We ran scalar-relativistic MP2 on an isolated pair of neutral Sr and Pd atoms (lowest electronic state found, relative to the separate atoms) (remark: not checked against measurements; less sure, as one determinant describes the pair poorly) and found that its pair potential V(r) at r = 0.7 Å is 867.6 eV. When an isolated neutral Te–Pb atom pair (lowest-energy state found, with respect to the isolated atoms) is calculated with scalar-relativistic Hartree-Fock (remark: not checked against measurements; lacks spin-orbit coupling, which matters here), the pair potential V(r) at r = 2 Å is 4.312 eV, the pair potential V(r) at r = 2.2 Å is 0.326 eV and the pair potential V(r) at r = 2.4 Å is -1.252 eV. We ran scalar-relativistic PBE0 on an isolated neutral V–Ag atom pair (lowest-energy state found, with respect to the isolated atoms) (remark: not checked against measurements) and found that its pair potential V(r) at r = 2 Å is 0.665 eV, its pair potential V(r) at r = 2.2 Å is -0.678 eV and its pair potential V(r) at r = 2.4 Å is -1.227 eV. We ran scalar-relativistic PBE0 on an isolated neutral Li–Pb atom pair (lowest-energy state found, with respect to the isolated atoms) (remark: not checked against measurements; lacks spin-orbit coupling, which matters here) and found that its pair potential V(r) at r = 1.3 Å is 13.10 eV, its pair potential V(r) at r = 1.4 Å is 9.093 eV, its pair potential V(r) at r = 1.5 Å is 6.243 eV, its pair potential V(r) at r = 1.6 Å is 4.048 eV, its pair potential V(r) at r = 1.8 Å is 1.256 eV and its pair potential V(r) at r = 2 Å is -0.221 eV. When an isolated neutral S–Cu atom pair (lowest-energy state found, with respect to the isolated atoms) is calculated with scalar-relativistic r²SCAN (remark: not checked against measurements), the pair potential V(r) at r = 1.8 Å is -2.735 eV. When an isolated neutral Ga–Pd atom pair (lowest-energy state found, with respect to the isolated atoms) is calculated with scalar-relativistic Hartree-Fock (remark: not checked against measurements), the pair potential V(r) at r = 1.3 Å is 39.14 eV, the pair potential V(r) at r = 1.4 Å is 24.03 eV, the pair potential V(r) at r = 1.5 Å is 14.55 eV, the pair potential V(r) at r = 1.6 Å is 8.580 eV, the pair potential V(r) at r = 1.8 Å is 2.446 eV and the pair potential V(r) at r = 2 Å is 0.078 eV. When an isolated neutral Sc–Hg atom pair (lowest-energy state found, with respect to the isolated atoms) is calculated with scalar-relativistic ωB97M-V (remark: not checked against measurements), the pair potential V(r) at r = 2.2 Å is 2.255 eV, the pair potential V(r) at r = 2.4 Å is 1.079 eV, the pair potential V(r) at r = 2.6 Å is 0.471 eV and the pair potential V(r) at r = 2.8 Å is 0.163 eV. When an isolated neutral Nb–I atom pair (lowest-energy state found, with respect to the isolated atoms) is calculated with scalar-relativistic ωB97M-V (remark: not checked against measurements), the pair potential V(r) at r = 0.35 Å is 8440.9 eV, the pair potential V(r) at r = 0.4 Å is 5795.5 eV, the pair potential V(r) at r = 0.45 Å is 4164.0 eV, the pair potential V(r) at r = 0.5 Å is 3099.7 eV, the pair potential V(r) at r = 0.6 Å is 1789.3 eV and the pair potential V(r) at r = 0.7 Å is 1041.4 eV. We ran scalar-relativistic PBE0 on an isolated neutral Si–V atom pair (lowest-energy state found, with respect to the isolated atoms) (remark: not checked against measurements) and found that its pair potential V(r) at r = 0.15 Å is 11080.1 eV, its pair potential V(r) at r = 0.2 Å is 6335.8 eV, its pair potential V(r) at r = 0.25 Å is 4022.5 eV, its pair potential V(r) at r = 0.3 Å is 2736.7 eV, its pair potential V(r) at r = 0.35 Å is 1862.2 eV and its pair potential V(r) at r = 0.4 Å is 1301.3 eV. When an isolated neutral As–Y atom pair (lowest-energy state found, with respect to the isolated atoms) is calculated with scalar-relativistic r²SCAN (remark: not checked against measurements), the pair potential V(r) at r = 2.2 Å is -2.520 eV. We ran scalar-relativistic ωB97M-V on an isolated neutral Sc–Te atom pair (lowest-energy state found, with respect to the isolated atoms) (remark: not checked against measurements) and found that its pair potential V(r) at r = 0.6 Å is 1049.9 eV, its pair potential V(r) at r = 0.7 Å is 619.4 eV, its pair potential V(r) at r = 0.8 Å is 391.6 eV, its pair potential V(r) at r = 0.9 Å is 259.7 eV, its pair potential V(r) at r = 1 Å is 176.6 eV and its pair potential V(r) at r = 1.1 Å is 120.6 eV. We ran scalar-relativistic r²SCAN on an isolated neutral B–Cs atom pair (lowest-energy state found, with respect to the isolated atoms) (remark: not checked against measurements) and found that its pair potential V(r) at r = 0.6 Å is 363.3 eV, its pair potential V(r) at r = 0.7 Å is 224.1 eV, its pair potential V(r) at r = 0.8 Å is 146.2 eV, its pair potential V(r) at r = 0.9 Å is 98.75 eV, its pair potential V(r) at r = 1 Å is 67.28 eV and its pair potential V(r) at r = 1.1 Å is 45.25 eV. We ran scalar-relativistic r²SCAN on an isolated neutral Ca–Pd atom pair (lowest-energy state found, with respect to the isolated atoms) (remark: not checked against measurements) and found that its pair potential V(r) at r = 0.25 Å is 9571.4 eV, its pair potential V(r) at r = 0.3 Å is 6387.1 eV, its pair potential V(r) at r = 0.35 Å is 4310.6 eV, its pair potential V(r) at r = 0.4 Å is 3008.1 eV, its pair potential V(r) at r = 0.45 Å is 2169.7 eV and its pair potential V(r) at r = 0.5 Å is 1604.7 eV. When a neutral Cd atom interacting with a second neutral Cd atom in vacuum (lowest-energy state found, with respect to the isolated atoms) is calculated with scalar-relativistic LDA (remark: not checked against measurements), the pair potential V(r) at r = 0.8 Å is 637.6 eV, the pair potential V(r) at r = 0.9 Å is 402.3 eV, the pair potential V(r) at r = 1 Å is 260.4 eV, the pair potential V(r) at r = 1.1 Å is 171.1 eV, the pair potential V(r) at r = 1.2 Å is 113.2 eV and the pair potential V(r) at r = 1.3 Å is 74.63 eV. When an isolated neutral Co–Cd atom pair (lowest-energy state found, with respect to the isolated atoms) is calculated with scalar-relativistic CCSD(T) (remark: not checked against measurements; less sure, as one determinant describes the pair poorly), the pair potential V(r) at r = 1.3 Å is 41.21 eV and the pair potential V(r) at r = 1.4 Å is 27.44 eV. When an isolated neutral Nb–Ru atom pair (lowest-energy state found, with respect to the isolated atoms) is calculated with scalar-relativistic LDA (remark: not checked against measurements), the pair potential V(r) at r = 0.7 Å is 870.1 eV, the pair potential V(r) at r = 0.8 Å is 513.7 eV, the pair potential V(r) at r = 0.9 Å is 298.3 eV, the pair potential V(r) at r = 1 Å is 173.2 eV, the pair potential V(r) at r = 1.1 Å is 100.2 eV and the pair potential V(r) at r = 1.2 Å is 56.55 eV. We ran scalar-relativistic PBE0 on an isolated neutral As–Cd atom pair (lowest-energy state found, with respect to the isolated atoms) (remark: not checked against measurements) and found that its pair potential V(r) at r = 1.3 Å is 45.60 eV, its pair potential V(r) at r = 1.4 Å is 29.66 eV, its pair potential V(r) at r = 1.5 Å is 19.37 eV, its pair potential V(r) at r = 1.6 Å is 12.62 eV, its pair potential V(r) at r = 1.8 Å is 5.163 eV and its pair potential V(r) at r = 2 Å is 1.907 eV. When an isolated neutral Ni–Pb atom pair (lowest-energy state found, with respect to the isolated atoms) is calculated with scalar-relativistic CCSD(T) (remark: not checked against measurements; lacks spin-orbit coupling, which matters here), the pair potential V(r) at r = 1 Å is 193.1 eV, the pair potential V(r) at r = 1.1 Å is 122.4 eV, the pair potential V(r) at r = 1.5 Å is 19.03 eV, the pair potential V(r) at r = 1.6 Å is 11.04 eV, the pair potential V(r) at r = 1.8 Å is 2.579 eV and the pair potential V(r) at r = 2 Å is -0.780 eV. When an isolated neutral O–Co atom pair (lowest-energy state found, with respect to the isolated atoms) is calculated with scalar-relativistic MP2 (remark: not checked against measurements), the pair potential V(r) at r = 0.125 Å is 10452.1 eV, the pair potential V(r) at r = 0.15 Å is 7561.0 eV, the pair potential V(r) at r = 0.2 Å is 4286.1 eV, the pair potential V(r) at r = 0.25 Å is 2647.8 eV, the pair potential V(r) at r = 0.3 Å is 1756.9 eV and the pair potential V(r) at r = 0.35 Å is 1225.4 eV. When an isolated neutral P–W atom pair (lowest-energy state found, with respect to the isolated atoms) is calculated with scalar-relativistic MP2 (remark: not checked against measurements), the pair potential V(r) at r = 0.45 Å is 2164.6 eV, the pair potential V(r) at r = 0.5 Å is 1554.6 eV, the pair potential V(r) at r = 0.6 Å is 847.8 eV, the pair potential V(r) at r = 0.7 Å is 499.4 eV and the pair potential V(r) at r = 0.8 Å is 308.4 eV. We ran scalar-relativistic Hartree-Fock on an isolated neutral N–Se atom pair (lowest-energy state found, with respect to the isolated atoms) (remark: not checked against measurements) and found that its pair potential V(r) at r = 0.4 Å is 959.2 eV, its pair potential V(r) at r = 0.45 Å is 686.8 eV, its pair potential V(r) at r = 0.5 Å is 504.1 eV, its pair potential V(r) at r = 0.6 Å is 290.3 eV, its pair potential V(r) at r = 0.7 Å is 177.8 eV and its pair potential V(r) at r = 0.8 Å is 110.8 eV. When an isolated neutral Be–Rh atom pair (lowest-energy state found, with respect to the isolated atoms) is calculated with scalar-relativistic Hartree-Fock (remark: not checked against measurements), the pair potential V(r) at r = 0.9 Å is 49.04 eV, the pair potential V(r) at r = 1 Å is 30.18 eV, the pair potential V(r) at r = 1.1 Å is 18.93 eV, the pair potential V(r) at r = 1.2 Å is 11.64 eV, the pair potential V(r) at r = 1.3 Å is 6.921 eV and the pair potential V(r) at r = 1.4 Å is 4.009 eV. We ran scalar-relativistic ωB97M-V on an isolated neutral H–Hg atom pair (lowest-energy state found, with respect to the isolated atoms) (remark: not checked against measurements) and found that its pair potential V(r) at r = 0.7 Å is 45.12 eV, its pair potential V(r) at r = 0.8 Å is 26.76 eV, its pair potential V(r) at r = 0.9 Å is 15.96 eV, its pair potential V(r) at r = 1 Å is 9.385 eV, its pair potential V(r) at r = 1.1 Å is 5.306 eV and its pair potential V(r) at r = 1.2 Å is 2.772 eV. When an isolated neutral Sb–Os atom pair (lowest-energy state found, with respect to the isolated atoms) is calculated with scalar-relativistic Hartree-Fock (remark: not checked against measurements), the pair potential V(r) at r = 0.9 Å is 486.9 eV and the pair potential V(r) at r = 1 Å is 310.8 eV.